Computed values

HSE06 on r2SCAN geometries predicts that an O atom (bonded to 2 In and 1 Zn; 3.53 Å from the defect) at an O vacancy (charge +2; the missing O was bonded to 2 In and 2 Ga; nearest metals In at 2.3 Å, Ga at 2.5 Å, In at 2.6 Å, Ga at 3.0 Å and Ga at 3.3 Å) in amorphous InGaZnO4 with a low mass density of 5.53 g cm⁻³ (remark: such values missed their lab check; a learned potential made the glass) has a quadrupole coupling C_Q of ¹⁷O of 5.69 MHz.

r²SCAN gives the F_O–H_i pair in ordered Hf0.5Zr0.5O2 (#7) (polar orthorhombic phase, Hf and Zr in alternate (001) planes, charge 0, on the O site with 2 Zr at 2.04 to 2.16 Å and 1 Hf at 2.13 Å, atom: F with 2 Hf at 2.13 to 2.75 Å, 2 Zr at 2.15 to 2.52 Å and 6 O at 2.47 to 2.71 Å, part of the defect) a Bader charge of F (ground state) of -0.81 e.

optB88-vdW//rev-vdW-DF2 gives Cu(111) with adsorbed CH3C(CH)NC(CH3)(O)O (remark: the same calculation in rev-vdW-DF2 missed its lab check) a formation energy (against CH4(g), NH3(g), H2O(g) and H2(g)) of 6.69 eV.

RPBE//rev-vdW-DF2 gives the reaction SiH2Cl2* → SiH2Cl* + Cl* on Si-terminated C54-TiSi2(111) precovered with 10.3 Cl per nm² (1.36 nm² cell) (remark: not checked against measurements; the surface itself rearranges; the layer rearranges into a lower form than its reference; an adsorbed state may be short-lived; the layer has a lower arrangement that the search missed; may include a further rebuilding of the surface) a reaction energy (each species adsorbed separately) of 1.32 eV.